Computed values

diffusion of the O interstitial or interstitialcy along the Σ5 (310)[001] symmetric tilt grain boundary in rock-salt TiN; RPBE (remark: not checked against measurements); segregation energy relative to the same defect in bulk TiN (negative = favourable) -4.42 eV